Simulation summary

With r2SCAN+rVV10, we obtain for Cu3SbTe4 [I-42m] a mean free path above which phonons carry half of the heat at 300 K (Boltzmann transport, r²SCAN) of 73.6 nm and a Γ_4ph/Γ_total of heat-carrying phonons at 300 K (r2SCAN, BTE) of 16.1 %.